The reaction [C9H15N2]* + Hf(NMe2)4 → NMe2* + [C9H15N2]Hf(NMe2)3* (Hf(NMe2)4 = tetrakis(dimethylamido)hafnium) at a full inhibitor layer of 1,3-diisopropylimidazol-2-ylidene (bound by IiPr → C9H15N2* + ½ H2; 1.3 per nm²) on clean (110) facet of W (1.48 nm² cell, gas at 10 Pa) was studied in transition-state theory on r²SCAN+rVV10 (remark: not checked against measurements; from a constrained structure, not a true saddle; with estimated vibrations), where its log10 of the prefactor of the reaction from the adsorbed state in s⁻¹ (250 °C) equals 8.5 and its log10 of the rate constant of the reaction from the adsorbed state in s⁻¹ (250 °C) equals -19.7.

The reaction O-[C4H12NSi]* + AlMe2(OiPr) → O-AlMe(OiPr)* + [C4H12NSi]Me (AlMe2(OiPr) = isopropoxodimethylaluminium) at a full inhibitor layer of bis(dimethylamino)dimethylsilane (bound by SiMe2(NMe2)2 + H* → SiC4H12N* + C2H7N; 2.1 per nm²) on amorphous SiO2 surface bearing 4.1 OH groups per nm² (1.45 nm² cell, gas at 10 Pa) was studied in transition-state theory on r²SCAN+rVV10 (remark: not checked against measurements; one patch of a glass that a learned potential made; the slab has a lower form; with estimated vibrations), where its log10 of the prefactor of the reaction from the adsorbed state in s⁻¹ (250 °C) equals 13.1 and its log10 of the rate constant of the reaction from the adsorbed state in s⁻¹ (250 °C) equals -6.9.